In2GaP2As in Cm, substitutional Pb impurity at the In site (next to 1 As and 3 P), 1 in every 12 substituted by r²SCAN (remark: doubtful) -> total magnetization of the cell 0.223 μ_B, maximum local spin moment 0.029 μ_B
Cs2Fe2TeI7 in P1, well-separated dopants by PBEsol (remark: not the ground state) -> total magnetization of the cell 18 μ_B, maximum local spin moment 3.447 μ_B, E_int of the pair (< 0 for attraction) 0.038 eV
In5GaTeSe5 in P3m1, substitutional Ge impurity at the Ga site, 1 in every 4 substituted by r²SCAN+rVV10 (remark: doubtful: the moment doesn't fit the electron count, so bands are partly filled on this k-mesh) -> total magnetization of the cell 0.556 μ_B, maximum local spin moment 0.111 μ_B
GaAl7As8 in Amm2, neutral As vacancy (site 3 of 5), 64-atom cell by r²SCAN -> total magnetization of the cell 1 μ_B, maximum local spin moment 0.085 μ_B
Rb2GeClBr3 in Immm, neutral Br vacancy (6-fold site), supercell of 35 atoms by r²SCAN -> total magnetization of the cell 0.999 μ_B, maximum local spin moment 0.143 μ_B
Y3InO6 in R-3, substitutional Hg impurity at the In site (site 2 of 2), 1 in every 4 substituted by TM -> total magnetization of the cell 1 μ_B, maximum local spin moment 0.153 μ_B
tetradymite-type Sb2SeTe2, substitutional Fe impurity at the Sb site, 1 in every 14 substituted by r²SCAN+rVV10 -> total magnetization of the cell 5 μ_B, maximum local spin moment 3.696 μ_B
chalcopyrite copper gallium disulfide in I-42d, substitutional Sn impurity at the Ga site, 1 in every 8 substituted by PBEsol (remark: doubtful) -> total magnetization of the cell 0.094 μ_B, maximum local spin moment 0.013 μ_B
BaMnZnF6 in P312, neutral F vacancy, supercell of 27 atoms by r²SCAN -> total magnetization of the cell 14 μ_B, maximum local spin moment 4.611 μ_B
Cs4Cu2SbBi in Amm2, Zn substituting for Cu, 25% Zn by r²SCAN+D4 -> total magnetization of the cell 0.989 μ_B, maximum local spin moment 0.094 μ_B
Ba2RuO2Se2 in C2/m, As substituting for Se, 12.5% As by r²SCAN+rVV10 -> total magnetization of the cell 7 μ_B, maximum local spin moment 1.239 μ_B
Rb2SnTe5 in Fmmm, substitutional Sb impurity at the Te site (6-fold site), 1 in every 20 substituted by PBEsol -> total magnetization of the cell 1 μ_B, maximum local spin moment 0.275 μ_B